DFT results

Crystal	Symmetry	Theory	Result
paraelectric lead bismuth niobate	-	DFT (r2SCAN)	m* of holes parallel to the (001) plane 0.58 m_0
Li3CoCr3O8	R-3m	r2SCAN+U	m* of holes parallel to the (001) plane 3.4 m_0; hole effective mass along c 5.3 m_0
CuC10N2H8Br4	P-1	r2SCAN+rVV10	effective mass of holes at 20° to the a-axis 16 m_0; hole eff. mass (14° from [101]) 24 m_0
monoclinic Pu2ZnF8	C2/m, no. 12	DFT (r2SCAN)	effective hole mass along a direction tilted 2° from the c axis 35 m_0
Sn2O3	R-3	r2SCAN+rVV10	m* of holes parallel to the (001) plane 0.89 m_0; hole effective mass along c 0.49 m_0
monoclinic ScMnN2	C2/m, no. 12	DFT (r2SCAN)	effective mass of holes at 3° to the a-axis 2.0 m_0; hole effective mass along the b axis 2.5 m_0; effective mass of holes at 3° to the ab-plane normal 28 m_0
tetragonal IrRaK2O4	I-4m2, no. 119	DFT (r2SCAN)	m* of holes parallel to the (001) plane 5.5 m_0; hole effective mass along c 30 m_0
GdPSe3S	P-1	r2SCAN+rVV10	m_h* (2° from b*) 1.1 m_0; hole eff. mass (19° from [101]) 2.1 m_0; hole eff. mass (23° from [10−1]) 11 m_0